Simulation summary

Ti$_{2}$HfCN$_{2}$(010) surface in Imm2, 4.3 Å film
functional: DFT (PBEsol)
density of states N(E) averaged over approximately E$_{F}$ ± 0.2 eV: 0.453 states/eV per atom

ordered Ti$_{0.5}$Zr$_{0.5}$ in Pmmn
functional: DFT (PBEsol)
density of states N(E) averaged over approximately E$_{F}$ ± 0.2 eV: 1.145 states/eV per atom
avg. Fermi velocity v$_{F}$: 2.526 10⁵ m/s

NbTiN$_{2}$(11$\bar{2}$0) surface in P3m1, 8.0 Å film
functional: DFT (r2SCAN)
density of states N(E) averaged over approximately E$_{F}$ ± 0.2 eV: 0.489 states/eV per atom

ScZrGa2 in Pmmm, (110) surface, 4.8 Å film
functional: DFT (PBE)
density of states N(E) averaged over approximately E$_{F}$ ± 0.2 eV: 0.983 states/eV per atom